SevenNet-0 (machine-learned potential) gives Zr2PdNi3In2 (P-4m2) (remark: doubtful: it relaxed to a cell whose proportions differ from the given one's by over 8%) a cell volume per atom of 16.4 Å^3/atom.
DFT (PBEsol) predicts that Ru2Pt2PdMn2Ni (C2/m) has a ΔH_f of -0.02 eV per atom.
r2SCAN+SOC predicts that Lu2AsTe (P3m1) has a DOS within ~0.4 eV of E_F of 0.374 states/eV per atom.
GW (G0W0 from HSE06) predicts that TiRuAl2 (F-43m) has a theoretical energy band gap of 0.66 eV.